| Compound | Space group | System | Method | Result |
|---|---|---|---|---|
| Li2HfMoO6 | R3 | - | PET-OMAD-S (machine-learned potential) | arithmetic mean of the Voigt and Reuss shear moduli 68.29 GPa; Hill Young's modulus EH 169.4 GPa; elastic modulus C11 191.8 GPa; elastic modulus C12 50.82 GPa; elastic modulus C13 70.06 GPa; elastic modulus C33 219.8 GPa |
| SnSi3Ge4 | #38 | (001)-plane biaxial strain: -2% | GFN1-xTB (tight binding) | lowest Γ-point phonon frequency excluding acoustic modes (imaginary reported as negative) 30.08 1/cm |